First-principles data

Formula  Case  Method  Remark  Result
clean tungsten (110) surface  WF6 adsorbed on a full inhibitor layer of aniline (bound by aniline → C6H6N* + ½ H2; 2.7 per nm²), 1.48 nm² periodic slab model  r2SCAN+rVV10  not checked against measurements; the adsorbed precursor is ionized, so this holds only at about one per cell  energy of molecular adsorption, with negative values meaning bound -1.20 eV
chlorinated monoclinic HfO2(-111) slab with a terminal Cl density of 2.3 nm⁻² and a bridging Cl density of 6.9 nm⁻²  tetrakis(dimethylamido)hafnium adsorbed, 1.31 nm² periodic slab model  transition-state theory on HSE06-D3(BJ)//r2SCAN+rVV10  not checked against measurements; includes the strain of a crowded layer  base-10 logarithm of the rate constant for desorption of the intact molecule in s⁻¹ at 150 °C 9.6; base-10 logarithm of the rate constant for desorption of the intact molecule in s⁻¹ at 250 °C 11.5; base-10 logarithm of the rate constant for desorption of the intact molecule in s⁻¹ at 350 °C 12.7
methylated amorphous SiO2 (a model of SiOCH), with 2.8 Si-CH3 and 1.4 OH per nm², carrying the product of O-H* + Mo(NMe2)4 → O-Mo(NMe2)3* + HNMe2  H2 adsorbed, 1.45 nm² cell  HSE06-D3(BJ)//r2SCAN+rVV10  not checked against measurements; a bond of the adsorbed molecule is much longer than in the gas; one patch of a glass that a learned potential made; the slab may have a lower form  energy of molecular adsorption, with negative values meaning bound -0.03 eV
bare TiN(100) slab  reaction CCTBA → Co2(CO)5(C6H10)* + CO* (CCTBA = dicobalt hexacarbonyl tert-butylacetylene) at a full inhibitor layer of butanethiol (bound by BuSH → C4H9S* + ½ H2; 5.6 per nm²), in-plane cell area 1.78 nm², pressure of the gas 10 Pa  transition-state theory on rev-vdW-DF2//r2SCAN+rVV10  not checked against measurements; from a constrained structure, not a true saddle; its electronic state is in doubt; the reference layer relaxed to a lower form; with estimated vibrations  base-10 logarithm of the unimolecular rate constant from the adsorbed state in s⁻¹ at 250 °C -54.0
Al2O3 (amorphous, 7.2 surface F per nm²)  reaction Hf(MeCp)2Me(OMe) → Hf(MeCp)2(OMe)* + Me* (Hf(MeCp)2Me(OMe) = methoxo(methyl)bis(methylcyclopentadienyl)hafnium), in-plane cell area 2.22 nm², pressure of the gas 10 Pa  transition-state theory on optB88-vdW//r2SCAN+rVV10  r2SCAN+rVV10 missed its lab check on sticking probabilities; a lower path may exist; a structure isn't fully relaxed; one patch of a glass that a learned potential made; the product can fall back, so it assumes a further step that takes 1 s; the slab has a lower form; with estimated vibrations  log10 of the site-normalized net reaction rate in s⁻¹ at 150 °C, with competing channels neglected -8.7; log10 of the site-normalized net reaction rate in s⁻¹ at 250 °C, with competing channels neglected -7.0; log10 of the site-normalized net reaction rate in s⁻¹ at 350 °C, with competing channels neglected -5.9; log10 of the site-normalized net reaction rate in s⁻¹ at 450 °C, with competing channels neglected -6.4
wurtzite CoO(0001) with 5.7 bridging OH per nm² (a model of cobalt's native oxide)  (1-ethyl-1,4-cyclohexadiene)(ethylbenzene)ruthenium adsorbed, 1.40 nm² cell  optB88-vdW//r2SCAN+rVV10  not checked against measurements; crowded by its periodic images; this method nearly closes the oxide's gap  energy of molecular adsorption, with negative values meaning bound -1.16 eV
amorphous MoO3 with 4.1 OH per nm² (a model of molybdenum's native oxide), carrying the product of Ru(PhEt)(Et-chd) → Ru(PhEt)* + Et-chd  reaction Ru(PhEt)* + H2 → RuH(PhEt·H)*, 1.46 nm² periodic slab model  r2SCAN+rVV10  not checked against measurements; a lower path may exist; a structure isn't fully relaxed; an approximate top, which may be no true saddle; includes a rearrangement of the surface; its electronic state is in doubt; one patch of a glass that a learned potential made; the precursor's own reaction is doubtful  activation energy from the adsorbed state 1.30 eV
clean ruthenium (0001) surface  reaction [C12H28NSi]* + Ru(EtCp)2 → EtCp* + [C12H28NSi]Ru(EtCp)* (Ru(EtCp)2 = bis(ethylcyclopentadienyl)ruthenium) at a full inhibitor layer of (dimethylamino)dimethyl(octyl)silane (bound by SiMe2(nOct)(NMe2) → SiC12H28N* + ½ H2; 1.9 per nm²), in-plane cell area 1.57 nm², pressure of the gas 10 Pa  transition-state theory on r2SCAN+rVV10  not checked against measurements; from a constrained structure, not a true saddle; the final products' energy is unknown; with estimated vibrations  log10 of the site-normalized net reaction rate in s⁻¹ at 150 °C, with competing channels neglected -41.7; log10 of the site-normalized net reaction rate in s⁻¹ at 250 °C, with competing channels neglected -34.0; log10 of the site-normalized net reaction rate in s⁻¹ at 350 °C, with competing channels neglected -28.8
bare Cu(111)  bis(ethylcyclopentadienyl)ruthenium adsorbed on a full inhibitor layer of butylsilane (bound by SiH3(nBu) → SiC4H11* + ½ H2; 6.1 per nm²), less one molecule per cell,, 1.48 nm² cell  transition-state theory on rev-vdW-DF2//r2SCAN+rVV10  not checked against measurements; with estimated vibrations  Arrhenius parameter Ea of molecular desorption at 250 °C 0.63 eV; base-10 logarithm of the rate constant for desorption of the intact molecule in s⁻¹ at 150 °C 10.7; base-10 logarithm of the rate constant for desorption of the intact molecule in s⁻¹ at 250 °C 12.1; base-10 logarithm of the rate constant for desorption of the intact molecule in s⁻¹ at 350 °C 13.1
a-Ta2O5 (4.7 OH/nm²)  reaction O-H* + Ru(cymene)(chd) → O-Ru(cymene)(chd·H)* (Ru(cymene)(chd) = (1,3-cyclohexadiene)(p-cymene)ruthenium), 1.27 nm² periodic slab model  ωB97M-V//r2SCAN+rVV10  not checked against measurements; one patch of a glass that a learned potential made; other bonds change too; the slab has a lower form  ΔE_rxn (separated reactants → adsorbed products) -1.20 eV
bare Mo(110)  reaction C2H5* → C2H4 + H* at a full inhibitor layer of iodoethane (bound by EtI → C2H5* + I*; 2.6 per nm²), 1.54 nm² cell  r2SCAN+rVV10  -  C–H separation at the saddle point for the bond that breaks 1.59 angstrom; smallest of the 4 scissile carbon–molybdenum bond distances at the transition state 2.27 angstrom; longest of the 4 scissile C–Mo bond lengths in the TS geometry 2.73 angstrom; lower limit of the transition-state imaginary frequency 929 1/cm; ZPE correction to the barrier -0.13 eV
hydroxylated m-ZrO2(-111), bridging OH coverage 4.5 nm⁻²  reaction O-H* + Zr(NMe2)4 → O-Zr(NMe2)3* + HNMe2 (Zr(NMe2)4 = tetrakis(dimethylamido)zirconium) at a full inhibitor layer of aniline (bound by aniline + OH* → C6H6N* + H2O; 2.3 per nm²), in-plane cell area 1.33 nm², pressure of the gas 10 Pa  transition-state theory on rev-vdW-DF2//r2SCAN+rVV10  not checked against measurements; from a constrained structure, not a true saddle; the inhibitors move aside, over an unknown barrier; the top may be a constrained point on the way into the layer; with estimated vibrations  log10 of the site-normalized net reaction rate in s⁻¹ at 150 °C, with competing channels neglected -4.1
amorphous WO3 slab with a surface OH density of 4.1 per nm², modeling the native oxide on tungsten  reaction [C4H9O3P]H* + HfCl4 → [C4H9O3P]HfCl3* + HCl at a full inhibitor layer of butylphosphonic acid (bound by BuPO3H2 + OH* → PC4H10O3* + H2O; 1.4 per nm²), 1.46 nm² periodic slab model  optB88-vdW//r2SCAN+rVV10  not checked against measurements; one patch of a glass that a learned potential made  reaction energy including product desorption, relative to the separated reactants -0.84 eV
a-Si3N4 with 4.3 NH2/nm² and 4.3 NH/nm²  Mo(C6H6)2 adsorbed on a full inhibitor layer of acetylacetone (enol) (bound by Hacac + NH2* → C5H7O2* + NH3; 3.4 per nm²), less one molecule per cell,, in-plane cell area 1.16 nm², pressure of the gas 10 Pa  transition-state theory on r2SCAN+rVV10  not checked against measurements; a structure isn't fully relaxed; one patch of a glass that a learned potential made; the slab has a lower form; with estimated vibrations  log10 θeq of the intact molecule at 250 °C, neglecting reactions -6.7
bare Mo(110) versus 4H-SiC(0001), with one H on each top Si atom  initial uptake of MoF6 with no inhibitor, precursor at 10 Pa  transition-state theory on optB88-vdW//r2SCAN+rVV10 (no better than guessing on published processes)  r2SCAN+rVV10 missed its lab check on sticking probabilities; first steps on ideal surfaces, not a film's selectivity; the limits are for a further step that takes 1 s or no time; this approach missed its lab check on selectivity; uptake on Mo(110) may be too high  lower limit of log10 of the uptake rate on Mo(110) divided by that on SiC terminated with H at 250 °C 15.0; lower limit of log10 of the uptake rate on Mo(110) divided by that on SiC terminated with H at 400 °C 12.5; lower limit of log10 of the uptake rate on Mo(110) divided by that on SiC terminated with H at 550 °C 10.9; upper limit of log10 of the precursor uptake rate on Mo(110) divided by that on the H-terminated SiC surface at 250 °C 26.1; upper limit of log10 of the precursor uptake rate on Mo(110) divided by that on the H-terminated SiC surface at 400 °C 21.2; upper limit of log10 of the precursor uptake rate on Mo(110) divided by that on the H-terminated SiC surface at 550 °C 17.9
Si0.5Ge0.5(100) with OH on the Si end and H on the Ge end of each dimer, placed on alternate sides of the row  reaction O-H* + MoOCl4 → O-MoOCl3* + HCl, 1.22 nm² periodic slab model  HSE06-D3(BJ)//r2SCAN+rVV10  r2SCAN+rVV10 missed its lab check on barriers; its electronic state is in doubt; one random arrangement of the alloy  ΔETS (vs. separated reactants) -1.17 eV
adsorbate-free (010) face of NiSi (Miller indices referred to the Pnma cell with b shortest)  tetrakis(dimethylamido)hafnium adsorbed, 1.13 nm² periodic slab model  RPBE//r2SCAN+rVV10  not checked against measurements; crowded by its periodic images; the slab has a lower form  energy of molecular adsorption, with negative values meaning bound -0.12 eV
hydroxyl-covered wurtzite ZnO(0001) (bridging OH coverage 5.6 nm⁻²)  reaction C6H6N* + H* → aniline at a full inhibitor layer of aniline (bound by aniline + OH* → C6H6N* + H2O; 4.9 per nm²), 1.44 nm² periodic slab model  transition-state theory on optB88-vdW//r2SCAN+rVV10  r2SCAN+rVV10 missed its lab check on layers' densities and losses; the initial surface has a lower form; the polar slab has an unscreened field  Ea(forward, 250 °C) in the Arrhenius rate law 1.57 eV; common logarithm of the forward-reaction rate coefficient in s⁻¹ at 250 °C -2.2
amorphous Si2N2O functionalized with NH2 at 1.7/nm², OH at 3.4/nm² and NH at 3.4/nm²  reaction O-H* + Hf(NMe2)4 → O-Hf(NMe2)3* + HNMe2 (Hf(NMe2)4 = tetrakis(dimethylamido)hafnium) at a full inhibitor layer of (dimethylamino)trimethylsilane (bound by SiMe3(NMe2) + H* → SiC3H9* + C2H7N; 2.5 per nm²), less one molecule per cell,, in-plane cell area 1.18 nm², pressure of the gas 10 Pa  transition-state theory on optB88-vdW//r2SCAN+rVV10  not checked against measurements; its edge-sharing tetrahedra may be unusually reactive; one patch of a glass that a learned potential made; the slab has a lower form; with estimated vibrations  log10 of the site-normalized net reaction rate in s⁻¹ at 150 °C, with competing channels neglected -1.4; log10 of the site-normalized net reaction rate in s⁻¹ at 250 °C, with competing channels neglected -2.4; log10 of the site-normalized net reaction rate in s⁻¹ at 350 °C, with competing channels neglected -3.1
bare C54-phase TiSi2(001)  reaction C5H13O2Si* + H2O → C5H14O2Si + OH* at a full inhibitor layer of trimethoxy(propyl)silane (bound by Si(nPr)(OMe)3 → SiC5H13O2* + CH3O*; 1.3 per nm²), in-plane cell area 1.57 nm², pressure of the gas 10 Pa  transition-state theory on r2SCAN+rVV10  this method missed its lab check on layers' densities and losses; the slab has a lower form  log10 of the site-normalized net reaction rate in s⁻¹ at 150 °C, with competing channels neglected 3.3; log10 of the site-normalized net reaction rate in s⁻¹ at 250 °C, with competing channels neglected 3.2; log10 of the site-normalized net reaction rate in s⁻¹ at 350 °C, with competing channels neglected 2.9; log10 of the site-normalized net reaction rate in s⁻¹ at 450 °C, with competing channels neglected 2.7
hydroxylated hexagonal La2O3(0001), with 10.0 OH per nm²  reaction O-H* + MoO2Cl2 → O-MoOCl2(OH)*, 1.20 nm² cell  r2SCAN+rVV10  this method missed its lab check on barriers; a higher saddle may lie on the way; other bonds change too; the saddle may be that of another motion; the slab has a lower form; the surface has many forms, and lower ones may exist  ΔETS (vs. separated reactants) -2.28 eV
2×1 reconstruction of Si(100) with one NH2 and one H coadsorbed on each dimer and NH2 at the same end of every dimer in a row  reaction [C4H9S]* + HfCl4 → Cl* + [C4H9S]HfCl3 at a full inhibitor layer of butanethiol (bound by BuSH + NH2* → C4H9S* + NH3; 3.4 per nm²), in-plane cell area 1.18 nm², pressure of the gas 10 Pa  transition-state theory on ωB97M-V//r2SCAN+rVV10  not checked against measurements; an unconfirmed saddle; the separated products may be too high; with estimated vibrations  log10 of the site-normalized net reaction rate in s⁻¹ at 150 °C, with competing channels neglected -5.7; log10 of the site-normalized net reaction rate in s⁻¹ at 250 °C, with competing channels neglected -4.6; log10 of the site-normalized net reaction rate in s⁻¹ at 350 °C, with competing channels neglected -3.9